Computed values

r2SCAN shifted to the HSE06 gap + spin-orbit coupling predicts that Sr2LaPaO6 (space group P21/c) has an absorption threshold for vertical transitions at α = 1 μm⁻¹ of 5.88 eV, a calculated E_onset − E_g of 0.81 eV, an absorption threshold for vertical transitions at α = 10 μm⁻¹ of 6.58 eV, a direct absorption coefficient at 589 nm of 0.00 per μm and an ideal solar cell efficiency for a 0.5 μm thick absorber with direct absorption only of 0.0 %.

r2SCAN+rVV10 shifted to the HSE06 gap predicts that Li2SrBr4 (space group C2/m, monoclinic) has an absorption threshold for vertical transitions at α = 1 μm⁻¹ of 5.89 eV, a calculated E_onset − E_g of 0.09 eV, an absorption threshold for vertical transitions at α = 10 μm⁻¹ of 6.64 eV, a direct absorption coefficient at 589 nm of 0.00 per μm and an ideal solar cell efficiency for a 0.5 μm thick absorber with direct absorption only of 0.0 %.

r2SCAN shifted to the HSE06 gap + spin-orbit coupling gives Cs3Ca2At2Br5 (space group I4/mmm, tetragonal) an absorption threshold for vertical transitions at α = 1 μm⁻¹ of 3.99 eV, a calculated E_onset − E_g of 0.11 eV, an absorption threshold for vertical transitions at α = 10 μm⁻¹ of 4.62 eV, a direct absorption coefficient at 589 nm of 0.00 per μm and an ideal solar cell efficiency for a 0.5 μm thick absorber with direct absorption only of 0.1 %.

r2SCAN+rVV10 shifted to the HSE06 gap gives Fr2LiPS4 (space group Fddd, orthorhombic) an absorption threshold for vertical transitions at α = 1 μm⁻¹ of 4.21 eV, a calculated E_onset − E_g of 0.32 eV, an absorption threshold for vertical transitions at α = 10 μm⁻¹ of 5.01 eV, a direct absorption coefficient at 589 nm of 0.00 per μm and an ideal solar cell efficiency for a 0.5 μm thick absorber with direct absorption only of 0.0 %.